rev-vdW-DF2 gives an ordered monolayer of the phosphonic acid C12H27O3P (R-PO(OH)2 → RPO3H* + ½ H2, R = dodecyl) on bare Ni(111) surface (4.81 molecules per square nanometre, with 1 in the computational cell) (remark: this kind of calculation missed its lab check; such tilts were far too large) a cant angle of the chains from the surface normal of 20 degrees.